Formula & Symmetry & Functional & Remark & Result \\
\hline
CaLaGa$_{3}$OS$_{6}$ & P2$_{1}$, #4 & r2SCAN & signs depend on the cell's orientation & piezoelectric matrix element d$_{34}$ (strain-charge form) -1.5 pC/N; piezoelectric matrix element d$_{36}$ (strain-charge form) 4.4 pC/N \\
YZn$_{12}$ & I4/mmm, #139 & r2SCAN & - & phonon energy at which the cumulative resistivity at 77 K reaches 50% of its total 11 meV \\
β-BaZrF$_{6}$ & - & r2SCAN & has imaginary modes & highest infrared-active longitudinal optical mode frequency 594 cm⁻¹ \\
Ca$_{4}$SiN$_{4}$ & P2$_{1}$/c, #14 & r2SCAN & - & specific heat at constant volume at 298 K 0.704 J/(g K) \\